Calculated properties

r2SCAN run on Ca₂Cu₄AgGe₃ [#115] finished: Vzz(Ca) = 0.82 ×10²¹ V/m², EFG asymmetry parameter η at the Ca site = 0.18, absolute value of the nuclear quadrupole coupling constant of calcium = 0.804 MHz, highest Ca NQR frequency = 0.172 MHz, Vzz(Ag) = 8.05 ×10²¹ V/m², EFG asymmetry parameter η at the Ag site = 0.00
r2SCAN run on Mg₈Cu₂Au [#12] finished: 3d orbital population per Cu atom (occupied states) = 9.9, mean energy of the filled copper 3d states measured from the Fermi level = -3.25 eV, 5d orbital population per Au atom (occupied states) = 9.8, mean energy of the filled gold 5d states measured from the Fermi level = -5.25 eV
r2SCAN run on Sc₅W₂C₇ [#65] finished: interband ε2 at 3 eV = 12, interband ε2 at 5 eV = 8.3
r2SCAN run on SrPt₂Sn₂ [#12] finished: bulk resistivity times mean free path along the axis where the product is largest = 20.9 ×10⁻¹⁶ Ω m²
r2SCAN run on CeNi₉In₂ [#127] finished: bulk modulus = 157 GPa
r2SCAN run on Y₃Pt₂Ga₄ [#12] finished: bulk resistivity times mean free path along the axis where the product is largest = 49.3 ×10⁻¹⁶ Ω m²
r2SCAN run on TlBaScF₆ [#149] finished: Vzz(Sc) = 0.175 ×10²¹ V/m², EFG asymmetry parameter η at the Sc site = 0.00, absolute value of the nuclear quadrupole coupling constant of scandium = 0.932 MHz, highest Sc NQR frequency = 0.200 MHz, Vzz(F) = -2.89 ×10²¹ V/m², EFG asymmetry parameter η at the F site = 0.90
r2SCAN+rVV10 run on Rb3KU2Te6 [C2/m] finished: Vzz(K) = 1.29 ×10²¹ V/m², EFG asymmetry parameter η at the K site = 0.69, absolute value of the nuclear quadrupole coupling constant of potassium = 1.89 MHz, highest K NQR frequency = 1.02 MHz